{"compound": "amorphous HfO2 surface with an OH density of 6.7 nm⁻²", "system": "reaction O-H* + ZnEt2 → O-ZnEt* + C2H6 (ZnEt2 = diethylzinc) at a full inhibitor layer of aniline (bound by aniline + OH* → C6H6N* + H2O; 4.2 per nm²), in-plane cell area 1.19 nm²", "method": "rev-vdW-DF2//r²SCAN+rVV10", "remark": "not checked against measurements; one patch of a glass that a learned potential made", "energy of the transition state with respect to the separated reactants [eV]": 0.92, "Ea from the adsorbed state [eV]": 1.39, "ΔETS = ETS(with inhibitor) − ETS(without inhibitor), best site on each surface [eV]": 1.10, "reaction energy from the separated reactants to the adsorbed products [eV]": -0.87, "ΔEr for non-interacting reactants going to non-interacting products [eV]": -1.04}
{"compound": "TiN(111), with a full layer of NH in the places of the next N", "system": "tetrakis(ethylmethylamido)hafnium adsorbed, 1.47 nm² cell", "method": "rev-vdW-DF2//r²SCAN+rVV10", "remark": "not checked against measurements", "non-dissociative adsorption energy (negative if bound) [eV]": -0.84}
{"compound": "amorphous SiO2 surface with an OH density of 4.1 nm⁻²", "system": "reaction O-H* + Ru(EtCp)2 → O-Ru(EtCp)* + EtCpH (Ru(EtCp)2 = bis(ethylcyclopentadienyl)ruthenium) at a full inhibitor layer of tris(dimethylamino)(methyl)silane (bound by SiMe(NMe2)3 + H* → SiC5H15N2* + C2H7N; 1.4 per nm²), less one molecule per cell,, 1.45 nm² slab cell, gas phase at 10 Pa", "method": "transition-state theory on optB88-vdW//r²SCAN+rVV10", "remark": "not checked against measurements; one patch of a glass that a learned potential made; the slab has a lower form; with estimated vibrations", "log10 k_des (k_des in s⁻¹) for the gaseous product at 250 °C": -0.7, "log10 of the fraction of impinging molecules that react at 250 °C": -11.7}